Simulation summary

4H-silicon carbide, O-Ti pair (Oᵢ–Ti_Si), 4H polytype, charge state -2, point group Cs
functional: r²SCAN
mean distance from O to 3 Si neighbours (for the defect's O): 1.788 Å
net spin moment: 0 μB

beta-silicon nitride (P6₃/m), substitutional O on the N site (O_N), charge state +1, C_3h symmetry
functional: r²SCAN
mean distance from O to 3 Si neighbours (for the defect's O): 1.800 Å
net spin moment: 0 μB